DFT results

When intermetallic NiIrGaAl (space group P4mm, no. 99) is calculated with r²SCAN, the plasma frequency is 4.96 eV, the rms Fermi velocity is 5.85 ×10⁵ m/s, the resistivity times mean free path is 12.3 ×10⁻¹⁶ Ω m², the lowest plasma frequency is 4.93 eV, the highest plasma frequency is 5.03 eV and the resistivity times mean free path along best axis is 10.6 ×10⁻¹⁶ Ω m².